{"compound": "In6GaAlN8", "space_group": "Pm", "system": "(001) in-plane biaxial strain of -1.5%, no out-of-plane cell relaxation", "method": "DFT-PBE", "mean distance to the closest neighbouring atom [angstrom]": 2.059, "min. Al–1NN distance [angstrom]": 1.874, "longest Al bond length in the first coordination shell [angstrom]": 2.023}
{"compound": "ordered Mo0.5W0.5N", "space_group": "P-6m2", "system": "(0001) in-plane biaxial strain of +2%, no out-of-plane cell relaxation", "method": "DFT-PBEsol", "mean distance to the closest neighbouring atom [angstrom]": 2.176, "min. W–1NN distance [angstrom]": 2.159, "longest W bond length in the first coordination shell [angstrom]": 2.208}
{"compound": "monoclinic ZrO2", "space_group": "P21/c", "system": "(001) in-plane biaxial strain of +3%, no out-of-plane cell relaxation", "method": "DFT-PBEsol", "mean distance to the closest neighbouring atom [angstrom]": 2.114, "min. Zr–1NN distance [angstrom]": 2.085, "longest Zr bond length in the first coordination shell [angstrom]": 2.367}
{"compound": "LaScSi2O7", "space_group": "C2", "system": "(010) in-plane biaxial strain of +2.4%, no out-of-plane cell relaxation", "method": "DFT-r2SCAN", "mean distance to the closest neighbouring atom [angstrom]": 1.754, "min. O–1NN distance [angstrom]": 1.631, "longest O bond length in the first coordination shell [angstrom]": 1.689}
{"compound": "SnPt2Se6", "system": "sheet", "method": "DFT-r2SCAN", "mean distance to the closest neighbouring atom [angstrom]": 2.533, "vertical height h between the lowest and highest atoms [angstrom]": 3.014, "lattice parameter along the a axis [angstrom]": 3.751, "cell parameter along the b axis [angstrom]": 19.39, "average nearest-neighbor distance at the 3-coordinate Se site [angstrom]": 2.578}
{"compound": "ordered Hf0.5Zr0.5O2", "space_group": "P21/m", "system": "(010) in-plane biaxial strain of -1.5%, no out-of-plane cell relaxation", "method": "DFT-PBE", "mean distance to the closest neighbouring atom [angstrom]": 2.065, "min. Hf–1NN distance [angstrom]": 2.055, "longest Hf bond length in the first coordination shell [angstrom]": 2.070}
{"compound": "Mg2Cd", "space_group": "Fm-3m", "method": "DFT-PBEsol", "remark": "doubtful", "mean distance to the closest neighbouring atom [angstrom]": 2.888, "average nearest-neighbor distance at the 8-coordinate Cd site [angstrom]": 2.888}
{"compound": "BaSrTi2O6", "space_group": "Amm2", "system": "(001) in-plane biaxial strain of +4.5%, no out-of-plane cell relaxation", "method": "DFT-PBE", "mean distance to the closest neighbouring atom [angstrom]": 2.062, "min. Ba–1NN distance [angstrom]": 2.761, "longest Ba bond length in the first coordination shell [angstrom]": 3.032}
{"compound": "CaIn2C2", "space_group": "P2/m", "system": "lattice fixed to that of CaGa2C2", "method": "DFT-r2SCAN", "mean distance to the closest neighbouring atom [angstrom]": 2.116, "average nearest-neighbor distance at the 3-coordinate In site [angstrom]": 2.054}
{"compound": "Hf4P2Se3OCl2", "system": "2D sheet", "method": "DFT-PBEsol", "mean distance to the closest neighbouring atom [angstrom]": 2.403, "vertical height h between the lowest and highest atoms [angstrom]": 3.213, "lattice parameter along the a axis [angstrom]": 7.149, "cell parameter along the b axis [angstrom]": 12.46, "average nearest-neighbor distance at the 3-coordinate O site [angstrom]": 2.119}
{"compound": "MnP-type WP", "system": "(001) in-plane biaxial strain of +2.25%, no out-of-plane cell relaxation", "method": "DFT-PBE", "mean distance to the closest neighbouring atom [angstrom]": 2.495, "min. P–1NN distance [angstrom]": 2.495, "longest P bond length in the first coordination shell [angstrom]": 2.921}
{"compound": "rock-salt ScN", "space_group": "Fm-3m", "system": "(001) in-plane biaxial strain of -3%, no out-of-plane cell relaxation", "method": "DFT-PBEsol", "mean distance to the closest neighbouring atom [angstrom]": 2.169, "min. Sc–1NN distance [angstrom]": 2.169, "longest Sc bond length in the first coordination shell [angstrom]": 2.236}